{"formula": "niobium carbide (NbC)", "sg": "Fm-3m", "case": "Pt_{C}, rich limits set by the pure elements or spontaneous vacancies, ignoring other compounds", "xc": "r2SCAN", "remark": "not checked against measurements", "dissolution energy of Pt from bulk Pt (Nb-rich) [eV]": 3.15, "dissolution energy of Pt from bulk Pt (C-rich) [eV]": 3.21}
{"formula": "palladium silicide (Pd2Si)", "sg": "P-62m", "case": "Zr_{Si}, the lowest of the inequivalent sites, rich limits set by the pure elements or spontaneous vacancies, ignoring other compounds", "xc": "r2SCAN", "remark": "not checked against measurements", "dissolution energy of Zr from bulk Zr (Pd-rich) [eV]": -1.62, "dissolution energy of Zr from bulk Zr (Si-rich) [eV]": 0.46}
{"formula": "rhodium silicide (RhSi)", "sg": "Pnma", "case": "Pt_{Rh}, rich limits set by the pure elements or spontaneous vacancies, ignoring other compounds", "xc": "PBEsol on r2SCAN geometries", "remark": "not checked against measurements", "dissolution energy of Pt from bulk Pt (Rh-rich) [eV]": 0.21, "dissolution energy of Pt from bulk Pt (Si-rich) [eV]": -1.56}
{"formula": "Ni2Al3", "sg": "P-3m1", "case": "Sn_{Ni}", "xc": "r2SCAN", "remark": "not checked against measurements", "heat of solution of tin (references: bulk Sn and bulk Ni) [eV]": 3.05}
{"formula": "Ni_i in amorphous Si4O5N2", "case": "charge -1, Fermi level at mid-gap, mean over cells' lowest sites", "xc": "r2SCAN+rVV10 on r2SCAN geometries", "remark": "not checked against measurements; a learned potential made the glass", "solution energy referenced to bulk Ni [eV]": 1.60, "insertion energy relative to an isolated Ni atom [eV]": -3.25}
{"formula": "zirconium carbide (ZrC)", "sg": "Fm-3m", "case": "F_{i}, most stable site, F takes a site of C and pushes that atom out, F next to 6 Zr and 1 C, host C displaced off the lattice sites, F taken from F2 gas", "xc": "r2SCAN", "remark": "not checked against measurements", "solution energy E_sol excluding zero-point energy [eV]": -0.91, "E_sol (with ZPE) [eV]": -0.89}
{"formula": "tungsten carbide (WC)", "sg": "P-6m2", "case": "Sb_{C}, rich limits set by the pure elements or spontaneous vacancies, ignoring other compounds", "xc": "PBEsol on r2SCAN geometries", "remark": "not checked against measurements", "dissolution energy of Sb from bulk Sb (W-rich) [eV]": 8.16, "dissolution energy of Sb from bulk Sb (C-rich) [eV]": 8.65}
{"formula": "Pt_i in amorphous Ru46W28N26", "case": "relaxed from the largest voids, mean over sites", "xc": "RPBE on r2SCAN geometries", "remark": "not checked against measurements; a learned potential made the glass; an estimate, as the glass settled further at some sites", "solution energy referenced to bulk Pt [eV]": 0.62}
{"formula": "platinum dialuminide (PtAl2)", "sg": "Fm-3m", "case": "Ag_{Pt}", "xc": "PBEsol on r2SCAN geometries", "remark": "not checked against measurements", "heat of solution of silver (references: bulk Ag and bulk Pt) [eV]": 2.41}
{"formula": "Ni2Si", "sg": "Pnma", "case": "interstitial Os", "xc": "PBEsol on r2SCAN geometries", "remark": "not checked against measurements; it pushes an atom of Ni off its site", "solution energy of Os relative to bulk Os [eV]": 3.87}
{"formula": "divanadium nitride (V2N)", "sg": "P-31m", "case": "B bound to the N vacancy, the lowest of the inequivalent N sites, B next to 6 V, including the vacancy's formation, B taken from B2H6 with release of H2, removed N referred to the pure element", "xc": "r2SCAN", "remark": "not checked against measurements", "solution energy E_sol excluding zero-point energy [eV]": 2.30, "E_sol (with ZPE) [eV]": 1.99}
{"formula": "zirconium nitride (ZrN)", "sg": "Fm-3m", "case": "Cd_{N}", "xc": "optB86b-vdW on r2SCAN geometries", "remark": "not checked against measurements", "heat of solution of cadmium (references: bulk Cd, N2) [eV]": 9.54}
{"formula": "IrSi", "sg": "Pnma", "case": "Co on Ir's site, rich limits set by the pure elements or spontaneous vacancies, ignoring other compounds", "xc": "optB86b-vdW on r2SCAN geometries", "remark": "not checked against measurements", "dissolution energy of Co from bulk Co (Ir-rich) [eV]": 0.35, "dissolution energy of Co from bulk Co (Si-rich) [eV]": -0.94}
{"formula": "nickel disilicide (NiSi2)", "sg": "Fm-3m", "case": "Al_{i}", "xc": "RPBE on r2SCAN geometries", "remark": "not checked against measurements; it pushes an atom of Si off its site", "solution energy of Al relative to bulk Al [eV]": 2.88}
{"formula": "extra Co atom in H-free amorphous silicon oxycarbide with 9% C", "case": "charge -1, Fermi level at mid-gap, mean over cells' lowest sites", "xc": "HSE06 on r2SCAN geometries", "remark": "not checked against measurements; the glass is a bond-switching model", "insertion energy relative to an isolated Co atom [eV]": -0.44}
{"formula": "hafnium diboride (HfB2)", "sg": "P6/mmm", "case": "Ni_{Hf}, rich limits set by the pure elements or spontaneous vacancies, ignoring other compounds", "xc": "PBEsol on r2SCAN geometries", "remark": "not checked against measurements; may not be converged with the cell's size", "dissolution energy of Ni from bulk Ni (Hf-rich) [eV]": 4.50, "dissolution energy of Ni from bulk Ni (B-rich) [eV]": 1.27}
{"formula": "titanium disilicide (TiSi2)", "sg": "Fddd", "case": "Y_{Ti}, rich limits set by the pure elements or spontaneous vacancies, ignoring other compounds", "xc": "optB86b-vdW on r2SCAN geometries", "remark": "not checked against measurements", "dissolution energy of Y from bulk Y (Ti-rich) [eV]": 1.95, "dissolution energy of Y from bulk Y (Si-rich) [eV]": 0.30}
{"formula": "Ru_i in amorphous As2Se3", "case": "charge 0, mean over cells' lowest sites", "xc": "DD-PBE0 on r2SCAN geometries", "remark": "not checked against measurements; a learned potential made the glass; the guest binds to a flaw of the glass in some cells", "insertion energy relative to an isolated Ru atom [eV]": -6.31}
{"formula": "cobalt monosilicide (CoSi)", "sg": "P213", "case": "S bound to the Si vacancy, S next to 7 Co and 6 Si, including the vacancy's formation, S taken from S2 gas, removed Si referred to the pure element", "xc": "r2SCAN", "remark": "not checked against measurements", "solution energy E_sol excluding zero-point energy [eV]": 1.73, "E_sol (with ZPE) [eV]": 1.76}
{"formula": "one extra Ir atom in a BPSG network with three B and two P to every 14 Si", "case": "charge +1, Fermi level at mid-gap, mean over cells' lowest sites", "xc": "PBEsol on r2SCAN geometries", "remark": "not checked against measurements; the glass is a bond-switching model", "solution energy referenced to bulk Ir [eV]": 5.96, "insertion energy relative to an isolated Ir atom [eV]": -2.42}
{"formula": "Mo_i in amorphous ZrO2", "case": "charge +3, Fermi level at mid-gap, mean over cells' lowest sites", "xc": "PBEsol on r2SCAN geometries", "remark": "not checked against measurements; a learned potential made the glass", "solution energy referenced to bulk Mo [eV]": 0.18, "insertion energy relative to an isolated Mo atom [eV]": -6.94}
{"formula": "ZrSi2", "sg": "Cmcm", "case": "Sb on Si's site, the lowest of the inequivalent sites, rich limits set by the pure elements or spontaneous vacancies, ignoring other compounds", "xc": "RPBE on r2SCAN geometries", "remark": "not checked against measurements", "dissolution energy of Sb from bulk Sb (Zr-rich) [eV]": 0.08, "dissolution energy of Sb from bulk Sb (Si-rich) [eV]": 0.91}
{"formula": "NbSi2", "sg": "P6222", "case": "interstitial Be", "xc": "r2SCAN", "remark": "not checked against measurements", "solution energy of Be relative to bulk Be [eV]": 1.28}
{"formula": "Ti2AlC", "sg": "P63/mmc", "case": "Ir_{Ti}", "xc": "PBEsol on r2SCAN geometries", "remark": "not checked against measurements", "heat of solution of iridium (references: bulk Ir and bulk Ti) [eV]": 1.11}
{"formula": "Mo2N", "sg": "I41/amd", "case": "interstitial Mg", "xc": "optB86b-vdW on r2SCAN geometries", "remark": "not checked against measurements; the host's order may not be its lowest; the perfect host can distort, which makes this less sure", "solution energy of Mg relative to bulk Mg [eV]": 5.62}
{"formula": "hafnium carbide (HfC)", "sg": "Fm-3m", "case": "Sn_{C}, rich limits set by the pure elements or spontaneous vacancies, ignoring other compounds", "xc": "optB86b-vdW on r2SCAN geometries", "remark": "not checked against measurements", "dissolution energy of Sn from bulk Sn (Hf-rich) [eV]": 5.25, "dissolution energy of Sn from bulk Sn (C-rich) [eV]": 6.67}
{"formula": "amorphous Sc2O3", "case": "one H2 molecule, at one cell's lowest site, centred 2.11 Å from the nearest atom of the undisturbed glass, closest contact H to O 2.06 Å", "xc": "PBE0-D3(BJ) on r2SCAN+rVV10 geometries", "remark": "not checked against measurements; a learned potential made the glass; bonds of the glass change; for the intact gas, which may also react with the glass", "solution energy (relative to the free gas, negative if bound) [eV]": 0.12}
{"formula": "RuTi", "sg": "Pm-3m", "case": "Mn_{Ru}", "xc": "PBEsol on r2SCAN geometries", "remark": "not checked against measurements", "heat of solution of manganese (references: bulk Mn and bulk Ru) [eV]": 0.64}
{"formula": "an extra Rh atom in amorphous ZrO2", "case": "charge +1, Fermi level at mid-gap, mean over cells' lowest sites", "xc": "r2SCAN+rVV10 on r2SCAN geometries", "remark": "not checked against measurements; a learned potential made the glass", "solution energy referenced to bulk Rh [eV]": 1.37, "insertion energy relative to an isolated Rh atom [eV]": -4.42}
{"formula": "Pt_i in amorphous Ta4N5", "case": "relaxed from the largest voids, mean over sites", "xc": "r2SCAN", "remark": "not checked against measurements; a learned potential made the glass; an estimate, as the glass settled further at some sites", "solution energy referenced to bulk Pt [eV]": 0.25}
{"formula": "vitreous Al3O3N", "case": "one Ne atom, at one cell's lowest site, centred 2.18 Å from the nearest atom of the undisturbed glass, closest contact Ne to Al 2.27 Å", "xc": "r2SCAN on r2SCAN+rVV10 geometries", "remark": "not checked against measurements; a learned potential made the glass", "solution energy (relative to the free gas, negative if bound) [eV]": 0.75}
{"formula": "La_i in amorphous CaMgSi2O6", "case": "charge +2, Fermi level at mid-gap, mean over cells' lowest sites", "xc": "r2SCAN+rVV10 on r2SCAN geometries", "remark": "not checked against measurements; a learned potential made the glass; charge or spin leaves the guest in some cells", "solution energy referenced to bulk La [eV]": -3.22, "insertion energy relative to an isolated La atom [eV]": -7.43}